r²SCAN gives CaNiAs2 [Cmcm] a theoretical density of 5.52 g/cm3, an E_hull (compound itself excluded from the hull) of 38 meV atom⁻¹, a cohesive energy of the solid of 3.88 eV per atom and a Fermi-level density of states of 0.36 per eV per atom.